Within ωB97M-V//PBE0-D3(BJ), the gas-phase reaction N(CH3)3 → N(CH3)2 + CH3 is found to have a ΔH_rxn at 298 K of 327.4 kJ mol⁻¹.
the insertion MoO2F2(g) + SiH2(g) → MoO2(SiH2F)F(g) was studied in ωB97M-V//ωB97X-D3(BJ) (remark: this method missed its lab check on transition metals' reaction enthalpies; a species has a lower, rearranged form), where its heat of reaction ΔH at 298 K equals -228.7 kJ mol⁻¹, its Gibbs free energy change for the reaction at 100 °C and 1 bar equals -177.3 kJ mol⁻¹, its Gibbs free energy change for the reaction at 200 °C and 1 bar equals -162.8 kJ mol⁻¹, its Gibbs free energy change for the reaction at 300 °C and 1 bar equals -148.3 kJ mol⁻¹ and its Gibbs free energy change for the reaction at 400 °C and 1 bar equals -133.8 kJ mol⁻¹.
Within r²SCAN-D4//PBE0-D3(BJ), the gas-phase reaction MgEt2 + NH3 → MgEt(NH2) + C2H6 (remark: not checked against measurements) is found to have a heat of reaction at 298 K (ΔH, negative if exothermic) of -94.6 kJ mol⁻¹.
Within CCSD(T)//PBE0-D3(BJ), the gas-phase reaction Al(N(CH3)2)2(iPr-amd) → Al(CH3CH(CH3)NC(CH2)NCH(CH3)CH3)(N(CH3)2) + HN(CH3)2 (iPr-amd: N,N'-diisopropylacetamidinate) (remark: not checked against measurements) is found to have a ΔH_rxn at 298 K of 227.8 kJ mol⁻¹.
the gas-phase ligand exchange GeH4 + Zn(C2H5)2 → GeH3CH2CH3 + ZnH(C2H5) was studied in r²SCAN-D4//ωB97X-D3(BJ) (remark: not checked against measurements), where its heat of reaction ΔH at 298 K equals -9.1 kJ mol⁻¹.
Within r²SCAN-D4//PBE0-D3(BJ), the gas-phase reaction ZnH(NMe2) → Zn + HNMe2 (remark: not checked against measurements) is found to have a heat of reaction at 298 K (ΔH, negative if exothermic) of 15.4 kJ mol⁻¹.
Within ωB97M(2)//PBE0-D3(BJ), the gas-phase reaction SeH(NMe2) → SeH2 + MeN=CH2 (remark: not checked against measurements) is found to have a heat of reaction at 298 K (ΔH, negative if exothermic) of 23.7 kJ mol⁻¹.
Within PBE0-D3(BJ), the gas-phase reaction RuCp(dmpd) + H2 → Ru(dmpd)H + CpH (dmpd: 2,4-dimethylpentadienyl) (remark: not checked against measurements) is found to have a heat of reaction at 298 K (ΔH, negative if exothermic) of 286.2 kJ mol⁻¹ and an entropy of reaction, ΔS_rxn (T = 298 K, P = 1 bar) of 71 J/(mol K).
the gas-phase reaction Hf(NMe2)3(OMe) → HfH(NMe2)3 + HCHO was studied in CCSD(T)//PBE0-D3(BJ) (remark: not checked against measurements), where its heat of reaction at 298 K (ΔH, negative if exothermic) equals 254.5 kJ mol⁻¹.
the exchange reaction Co(CH2CHCH2)(CO)3(g) + BH3(g) → CoH(CO)3(g) + BH2CH2CHCH2(g) was studied in ωB97M-V//ωB97X-D3(BJ) (remark: not checked against measurements), where its heat of reaction ΔH at 298 K equals 45.0 kJ mol⁻¹, its Gibbs free energy change for the reaction at 100 °C and 1 bar equals 27.0 kJ mol⁻¹, its Gibbs free energy change for the reaction at 200 °C and 1 bar equals 21.9 kJ mol⁻¹, its Gibbs free energy change for the reaction at 300 °C and 1 bar equals 16.8 kJ mol⁻¹ and its Gibbs free energy change for the reaction at 400 °C and 1 bar equals 11.6 kJ mol⁻¹.
Within CCSD(T)//ωB97X-D3(BJ), the exchange reaction Zn(CH3)2(g) + AlCl3(g) → Zn(CH3)Cl(g) + Al(CH3)Cl2(g) (remark: not checked against measurements) is found to have a heat of reaction ΔH at 298 K of -14.0 kJ mol⁻¹.
the gas-phase reaction WCl5 + N2H4 → W(NH2NH)Cl4 + HCl was studied in ωB97M-V//ωB97X-D3(BJ) (remark: this method missed its lab check on transition metals' reaction enthalpies; strong spin-orbit coupling is left out), where its heat of reaction ΔH at 298 K equals -55.0 kJ mol⁻¹, its Gibbs free energy change for the reaction at 100 °C and 1 bar equals -49.3 kJ mol⁻¹, its Gibbs free energy change for the reaction at 200 °C and 1 bar equals -48.3 kJ mol⁻¹, its Gibbs free energy change for the reaction at 300 °C and 1 bar equals -47.5 kJ mol⁻¹ and its Gibbs free energy change for the reaction at 400 °C and 1 bar equals -46.8 kJ mol⁻¹.
Within PBE0-D3(BJ), the gas-phase reaction Al(C2H5)F2 → AlHF2 + C2H4 (remark: the same calculation in ωB97M-V missed its lab check) is found to have a ΔH_rxn at 298 K of 141.1 kJ mol⁻¹ and a ΔS_reaction (T = 298 K, P = 1 bar) of 138 J/(mol K).
the gas-phase reaction Al(CH3CH(CH3)O)(CH3)2 + SiH(NH2)3 → AlH(CH3CH(CH3)O)(CH3) + Si(CH3)(NH2)3 (second reactant: a molecular model of a hydride on nitride; surface modeled: silicon nitride) was studied in PW6B95-D3(BJ)//ωB97X-D3(BJ) (remark: not checked against measurements; the pair has a much lower bound form, so the molecule may stay on the site instead), where its heat of reaction ΔH at 298 K equals -2.2 kJ mol⁻¹.
Within ωB97M-V//ωB97X-D3(BJ), gas-phase abstraction from SiH3N(CH3)2 by atomic chlorine to form SiH3N(CH2)(CH3) and HCl is found to have a heat of reaction ΔH at 298 K of -49.9 kJ mol⁻¹, a Gibbs free energy change for the reaction at 100 °C and 1 bar of -62.5 kJ mol⁻¹, a Gibbs free energy change for the reaction at 200 °C and 1 bar of -66.1 kJ mol⁻¹, a Gibbs free energy change for the reaction at 300 °C and 1 bar of -69.9 kJ mol⁻¹ and a Gibbs free energy change for the reaction at 400 °C and 1 bar of -73.7 kJ mol⁻¹.
Within CCSD(T)//ωB97X-D3(BJ), the exchange reaction MoOCl4(g) + Zn(C2H5)2(g) → MoO(C2H5)Cl3(g) + Zn(C2H5)Cl(g) (remark: not checked against measurements) is found to have a heat of reaction ΔH at 298 K of -95.4 kJ mol⁻¹.
Within ωB97M-V//PBE0-D3(BJ), the gas-phase reaction Hf(NEtMe)4 + NH3 → Hf(NH2)(NEtMe)3 + HNEtMe (remark: not checked against measurements) is found to have a heat of reaction at 298 K (ΔH, negative if exothermic) of 3.9 kJ mol⁻¹, a ΔrG (298 K, 1 bar) of -11 kJ mol⁻¹, a ΔrG (500 K, 1 bar) of -22 kJ mol⁻¹ and a ΔrG (700 K, 1 bar) of -34 kJ mol⁻¹.
Within PBE0-D3(BJ), the gas-phase reaction Al(CH3CH(CH2)CH3)2Br → AlH(CH3CH(CH2)CH3)Br + CH3C(CH2)CH3 (remark: the same calculation in ωB97M-V missed its lab check) is found to have a ΔH_rxn at 298 K of 119.9 kJ mol⁻¹ and a ΔS_reaction (T = 298 K, P = 1 bar) of 179 J/(mol K).
Within CCSD(T)//ωB97X-D3(BJ), the insertion MoO2Br2(g) + SiF2(g) → MoO2(SiBrF2)Br(g) (remark: the same calculation in ωB97M-V missed its lab check on transition metals' reaction enthalpies; a species has a lower, rearranged form) is found to have a heat of reaction ΔH at 298 K of -93.5 kJ mol⁻¹.
Within ωB97M-V//PBE0-D3(BJ), the gas-phase reaction Sn(OEt)2 → SnH(OEt) + MeCHO (remark: not checked against measurements) is found to have a heat of reaction at 298 K (ΔH, negative if exothermic) of 149.2 kJ mol⁻¹, a ΔrG (298 K, 1 bar) of 98 kJ mol⁻¹, a ΔrG (500 K, 1 bar) of 60 kJ mol⁻¹ and a ΔrG (700 K, 1 bar) of 22 kJ mol⁻¹.
Within CCSD(T)//PBE0-D3(BJ), the gas-phase reaction CHCCHCCHCHO → CHCCHCCH + HCO (remark: not checked against measurements) is found to have a ΔH_rxn at 298 K of 292.6 kJ mol⁻¹.
the gas-phase reaction BH2OC(CF3)(CHC(CF3)(O)) → BOC(CF3)(CHC(CF3)(O)) + H2 was studied in ωB97M-V//PBE0-D3(BJ) (remark: not checked against measurements), where its ΔH_rxn at 298 K equals 222.2 kJ mol⁻¹.
the gas-phase reaction SiH2F2 → SiHF2 + H was studied in ωB97M(2)//PBE0-D3(BJ) (remark: not checked against measurements), where its ΔH_rxn at 298 K equals 403.5 kJ mol⁻¹.
Within r²SCAN-D4//ωB97X-D3(BJ), vapor-phase ligand exchange between MoO2F2 and SiH3N(CH3)2 giving MoO2(N(CH3)2)F and SiH3F (remark: not checked against measurements) is found to have a heat of reaction ΔH at 298 K of -62.2 kJ mol⁻¹.
the gas-phase reaction SiH4 → SiH2 + H2 was studied in ωB97M-V//PBE0-D3(BJ) (remark: this method missed its lab check), where its ΔH_rxn at 298 K equals 235.3 kJ mol⁻¹.
Within rev-vdW-DF2//PBE0-D3(BJ), the gas-phase reaction Al(C2H5)2Cp → Al(C2H5)(CH2)Cp + CH3 (remark: not checked against measurements) is found to have a ΔH_rxn at 298 K of 342.2 kJ mol⁻¹.
the gas-phase reaction RuH2(PF3)4 → Ru(PF3)4 + H2 was studied in CCSD(T)//PBE0-D3(BJ) (remark: not checked against measurements), where its ΔH_rxn at 298 K equals 162.5 kJ mol⁻¹.
the gas-phase abstraction Ru(EtCp)(dmpd) + CH3 → Ru(CH3C(CH2)CHC(CH2)CH2)(EtCp) + CH4 (dmpd: 2,4-dimethylpentadienyl) was studied in r²SCAN-D4//ωB97X-D3(BJ) (remark: the same calculation in ωB97M-V missed its lab check on transition metals' reaction enthalpies), where its heat of reaction ΔH at 298 K equals -40.0 kJ mol⁻¹.
Within ωB97M-V//ωB97X-D3(BJ), the gas-phase reaction Si(CH3)3(N(CH3)2) + SiF(OH)(OSiH3)2 → Si(CH3)3(OSiF(OSiH3)2) + HN(CH3)2 (second reactant: a molecular model of a silanol beside a fluoride; surface modeled: silica) (remark: not checked against measurements) is found to have a heat of reaction ΔH at 298 K of -74.7 kJ mol⁻¹, a Gibbs free energy change for the reaction at 100 °C and 1 bar of -64.1 kJ mol⁻¹, a Gibbs free energy change for the reaction at 200 °C and 1 bar of -60.9 kJ mol⁻¹, a Gibbs free energy change for the reaction at 300 °C and 1 bar of -57.5 kJ mol⁻¹ and a Gibbs free energy change for the reaction at 400 °C and 1 bar of -54.1 kJ mol⁻¹.
Within PW6B95-D3(BJ)//ωB97X-D3(BJ), the gas-phase reaction MoOCl4 + HI → MoOCl3I + HCl (remark: the same calculation in ωB97M-V missed its lab check on transition metals' reaction enthalpies) is found to have a heat of reaction ΔH at 298 K of -5.0 kJ mol⁻¹.
Within ωB97M-V//ωB97X-D3(BJ), the exchange reaction RuF5(g) + SiH2Cl2(g) → RuClF4(g) + SiH2ClF(g) (remark: not checked against measurements) is found to have a heat of reaction ΔH at 298 K of -104.1 kJ mol⁻¹, a Gibbs free energy change for the reaction at 100 °C and 1 bar of -104.9 kJ mol⁻¹, a Gibbs free energy change for the reaction at 200 °C and 1 bar of -105.1 kJ mol⁻¹, a Gibbs free energy change for the reaction at 300 °C and 1 bar of -105.3 kJ mol⁻¹ and a Gibbs free energy change for the reaction at 400 °C and 1 bar of -105.5 kJ mol⁻¹.
Within CCSD(T)//ωB97X-D3(BJ), the addition reaction MoO2I2 + NH3 → MoO(NH2)(OH)I2 in the gas phase (remark: not checked against measurements) is found to have a heat of reaction ΔH at 298 K of 30.9 kJ mol⁻¹.